Computed values

With ωB97X-D3(BJ), we obtain for the metathesis reaction RuCl4 + Zn(C2H5)2 → Ru(C2H5)Cl3 + Zn(C2H5)Cl in the gas phase a Zn-C distance (reacting bond in the second reactant) of 1.96 Å, a Zn-C Mayer bond order (reacting bond in the second reactant) of 0.97 and a Hirshfeld charge on the Zn in the second reactant of 0.48 e.